Simulation summary

PBEsol run on SrCaSn2Te2S2 (P2/m) (remark: doubtful: the cell and its end members may not have kept one structure) finished: E_mix (ref. SrCaSn2Te4 and SrCaSn2S4, both P2/m) = 113.4 meV per atom